Calculations on a free-standing (211) film of 5 cation layers cut from antipolar orthorhombic (Pbca) ZrO2 (indexed on a 10.1 × 5.3 × 5.1 Å cell, with 4 × (O replaced by 2 F) on each face per 91 Å² cell) with r²SCAN+rVV10 (remark: not checked against measurements) yield a surface stress fxx (x along the 7.32 Å cell edge, tensile > 0) of 2.63 N/m, a surface stress σs perpendicular to the 7.32 Å cell vector (negative if compressive) of 1.41 N/m and a magnitude of the surface stress fxy (x along the 7.32 Å cell edge) of 0.86 N/m.